DFT results

crystal, space group, system, method, remark, result
clean GaP(001)-2×4 with mixed dimers, -, "reaction PH2C(CH3)3(g) → PHC(CH3)3* + H* (dissociative adsorption; PHC(CH3)3 goes to the Ga atom and H to the P atom) at the two atoms of one dimer (bare Ga and bare P), 2.36 nm² cell", RPBE//r2SCAN+rVV10, r2SCAN+rVV10 missed its lab check on barriers, activation energy Ea measured from the adsorbed state 0.90 eV; saddle-point energy relative to the reactant asymptote 0.53 eV; barrier ΔE‡ to the back reaction 0.84 eV
GaN, -, "Cd_Ga-Ge_Ga associate, charge +1, spin 1/2, about C1 symmetry, nucleus: Cd with 4 N at 2.13 to 2.27 Å, part of the defect, 2.27 Å from the atom with the most spin", PBEsol on HSE06 geometries, -, spin density integrated over the atom's Voronoi cell 0.035 electrons
MgO, Fm-3m, "interstitial O, charge 0, D3d symmetry, local vibrational mode: the only one, mainly a stretch of O-O", r²SCAN, -, fraction of the mode's kinetic energy on one O atom 1.42 Å from the defect O atom 0.50; proportion of the vibrational mode's kinetic energy localised on the oxygen of the defect 0.49; vibration angle of the defect's O atom from a ⟨111⟩ direction 0 degrees
bare Ta(110), -, "ordered monolayer of the phosphonic acid C6H2F5O3P (R-PO(OH)2 → RPO3H* + ½ H2, R = pentafluorophenyl)", rev-vdW-DF2, this kind of calculation missed its lab check, "packing density with the lowest energy per molecule among 3.26, 3.72 and 4.35 3.26 molecules/nm²"
Si, -, "C_Si-Zn_Si associate, energetically preferred configuration in each charge state", r²SCAN, -, double acceptor level (-1/-2) above Ev 0.48 eV; linear pressure coefficient of ε(-1/-2) − E_VBM -3 meV/GPa; d[EC − ε(-1/-2)]/dP -14 meV/GPa
"RuAl/Hf0.5Zr0.5O2/RuAl capacitor (polar Pca2_1 (001) film, (110) electrodes, short-circuited)", -, "8 cation planes thick, ordered alloy, CsCl-type RuAl strained to fit the film, abrupt single-domain model, polarization counted from cubic fluorite, with 1/2 O removed for each outermost cation at its top interface, polarized toward the top interface", LDA on r2SCAN+rVV10 geometries, not checked against measurements, electric field in the film perpendicular to the interfaces (positive in the polarisation direction) -0.2 MV/cm
an O vacancy with 2 La in place of 2 Hf beside it near the interface of amorphous HfO2 on amorphous SiO2, -, 2.7 Å into the amorphous HfO2 from interface 1, HSE06, one site in one model, "spin-only total magnetic moment of the supercell, charge state 0 0.00 μ_B"
α-Al2O3, -, "Pt_Al center, charge +2, spin 1/2, about C1 symmetry, nucleus: Pt with 6 O at 1.90 to 1.98 Å, part of the defect and with the most spin", PBEsol on HSE06 geometries, "transition-metal guests' couplings missed their lab check; the orbital term is left out, and may be large", anisotropic ¹⁹⁵Pt hyperfine coupling constant b (A∥ = a + 2b) -143 MHz